PBEsol on HSE06 geometries run on 4H-carborundum, iron at the silicon position (Fe_Si), 4H polytype, charge -1, spin 5/2, on the hexagonal site of Si, about C3v symmetry, nucleus: C with 3 Si at 1.84 to 1.85 Å and 1 Fe at 2.01 Å, 2.01 Å from the atom with the most spin finished: A_iso(¹³C) = 3.06 MHz, axial component b of the carbon-13 hyperfine tensor (A∥ = a + 2b) = 2.42 MHz, Voronoi spin population of the atom = 0.170 electrons